{"formula": "bare TiN(100) surface", "case": "reaction Ru(tmm)(CO)3 → Ru(tmm)(CO)2* + CO* (Ru(tmm)(CO)3 = tricarbonyl(trimethylenemethane)ruthenium) at a full inhibitor layer of 1,3-dimethylimidazol-2-ylidene (bound by IMe → C5H7N2* + ½ H2; 3.4 per nm²), surface cell area 1.78 nm²", "xc": "r2SCAN+rVV10", "remark": "not checked against measurements; a product has no bond to the surface, and might desorb; its electronic state is in doubt", "final-state energy with products adsorbed, relative to reactants at infinite separation [eV]": -0.17}
{"formula": "bare amorphous HfO2", "case": "reaction [C4H9S]* + Hf(NMe2)4 → NMe2* + [C4H9S]Hf(NMe2)3 (Hf(NMe2)4 = tetrakis(dimethylamido)hafnium) at a full inhibitor layer of butanethiol (bound by BuSH → C4H9S* + H*; 0.8 per nm²), 1.19 nm² cell", "xc": "HSE06-D3(BJ)//r2SCAN+rVV10", "remark": "not checked against measurements; one patch of a glass that a learned potential made", "overall reaction energy, separated reactants to separated products [eV]": 0.30}